Computed values

SrLaAuGe [F-43m], silicon replacing germanium, on 1 of 8 sublattice sites / PBEsol / ΔE_sub 0.47 eV
Hf2Si [I4/mcm], Ga substituting for Hf, 1 in 16 / HSE06 / ΔE_sub 1.85 eV
La4AgZn2Al [R-3m], gallium replacing aluminum, on 1 of 4 sublattice sites / PBEsol / ΔE_sub -0.48 eV
scheelite-type ScVO4, nickel replacing vanadium, on 1 of 4 sublattice sites / HSE06 (remark: doubtful: it includes the strain energy of another functional's geometry) / ΔE_sub 9.67 eV
HfPt4S2Se8, Br substituting for Se (site 6 of 8) in a sheet, 1 in 16 / PET-MAD-S 1.6 (machine-learned potential) (remark: doubtful: the cells may differ in a second way, such as a distortion that only some of them made, so their differences needn't come from the stated change) / ΔE_sub 0.16 eV
Zr5AlSb3 [P63/mcm], Sn substituting for Al, 1 in 4 / PBEsol / ΔE_sub 0.11 eV
La2ZnN2 [I4/mmm], phosphorus replacing nitrogen, on 1 of 10 sublattice sites / SevenNet-l3i5 (machine-learned potential) / ΔE_sub 0.54 eV
YAlGeO5 [Pbam], cadmium replacing aluminum, on 1 of 4 sublattice sites / r2SCAN (remark: doubtful) / ΔE_sub 8.36 eV
BeCdZn2S4 [Cm], P substituting for S (site 1 of 8), 1 in 16 / r2SCAN / ΔE_sub 2.36 eV
Na2Pd3O4 [Immm], gallium replacing palladium (site 2 of 2), on 1 of 12 sublattice sites / HSE06 (remark: doubtful: it includes the strain energy of another functional's geometry) / ΔE_sub -0.77 eV
Mg2SiO4 [P-3m1], carbon replacing oxygen (site 1 of 2), on 1 of 24 sublattice sites / MACE-MPA-0 (machine-learned potential) / ΔE_sub 8.55 eV
Mo3Al8 [C2/m], vanadium replacing molybdenum (11-fold site), on 1 of 9 sublattice sites / r2SCAN / ΔE_sub 0.63 eV